Simulation summary

r2SCAN on HSE06 geometries gives a Sc dopant on a Mg site paired with a Ga dopant on a Mg site in MgO (charge +1, spin 1/2, about C2v symmetry, nucleus: Mg with 6 O at 2.02 to 2.15 Å, 4.38 Å from the atom with the most spin, mean of 2 alike) (remark: this charge is never the stable one) a magnesium-25 quadrupole coupling constant eQV_zz/h of -5.68 MHz and a net spin within the atom's Voronoi cell of 0.009 electrons.